Calculated properties

r²SCAN+rVV10 run on monoclinic (P21/c) ZrO2 with V on 12.5% of the cation sites and compensating vacancies on 3.12% of the cation sites, stress-free, one quasi-random Zr27V4O64 cell (remark: not checked against measurements) finished: energy relative to the polar Pca21 phase = -38.6 meV per formula unit
optB86b-vdW run on an antiparallel bilayer of SnS2 on H-MoTe2 in AbA BaC stacking, sites lettered from the bottom, anions in capitals, strained to a common lattice (remark: not checked against measurements; rough, as the gap is nearly or fully closed) finished: electrostatic potential step (vacuum above minus below) = -225.6 mV, interlayer shear mode of rigid layers = 19.6 cm-1, interlayer breathing mode of rigid layers = 30.4 cm-1